* La1 Pd1 Rh1 Sn1 (space group P6̄m2): r²SCAN reflectance at 450 nm 45 %, reflectance at 550 nm 46 %, reflectance at 633 nm 51 %, reflectance at 650 nm 51 %
* C38-type manganese aluminum germanide: r²SCAN reflectance at 450 nm 46 %, reflectance at 550 nm 47 %, reflectance at 633 nm 48 %, reflectance at 650 nm 49 %
* Ca3 Ir2 Si4 (space group C2/m): r²SCAN reflectance at 450 nm 41 %, reflectance at 550 nm 44 %, reflectance at 633 nm 42 %, reflectance at 650 nm 42 %
* Zr2PS (space group R3m): r²SCAN reflectance at 450 nm 39 %, reflectance at 550 nm 57 %, reflectance at 633 nm 61 %, reflectance at 650 nm 61 %
* SrMgSn6 (space group Amm2): r²SCAN reflectance at 450 nm 70 %, reflectance at 550 nm 66 %, reflectance at 633 nm 66 %, reflectance at 650 nm 67 %
* As1 C2 Ge1 Sc4 (space group P6̄m2): r²SCAN reflectance at 450 nm 48 %, reflectance at 550 nm 57 %, reflectance at 633 nm 53 %, reflectance at 650 nm 53 %
* Ba5InI4 (space group I4/m): r2SCAN+rVV10 reflectance at 450 nm 19 %, reflectance at 550 nm 27 %, reflectance at 633 nm 29 %, reflectance at 650 nm 30 %
* Cr1 Fe1 Rh2 (space group I4̄m2): r²SCAN reflectance at 450 nm 64 %, reflectance at 550 nm 61 %, reflectance at 633 nm 65 %, reflectance at 650 nm 65 %